First-principles data

AgMnF5 in Immm, No. 71 by PBE+U -> E$_{form}$ -2.21 eV/atom
PbAl$_{2}$HfO$_{6}$ in Imm2 by DFT-LDA -> calculated band gap E$_{g}$ 2.77 eV
Sn$_{2}$S$_{3}$Se in P3m1 by PBE+D3(BJ) (remark: doubtful) -> ⟨ε$_{∞}$⟩ 9.071
Li1 N1 O3 in R-3c, #167 by DFT-LDA -> calculated lowest direct band-gap energy E$_{dir}$ 3.309 eV
SbGaN$_{2}$ in P3m1 by GGA-PBE -> volume 17.0 Å^3/atom
SnSi4Ge5 in I-4, -0.8% uniaxial strain along [001] by r²SCAN -> m$_{e}$* 0.27 m0
Mo4SeTe7 in P3m1 by DFT-LDA -> incompressibility 45 GPa
CsBa$_{2}$PBr$_{2}$ in P$\bar{6}$m2 by GW (G0W0 from LDA) -> calculated lowest direct band-gap energy E$_{dir}$ 2.253 eV